DFT results

Task: estimate the LDA result for CaPdF6 (Fm-3m).
Answer: direction-averaged optical dielectric constant 2.364, isotropically averaged refractive index n(λ → ∞) 1.538 and n_e − n_o 0.000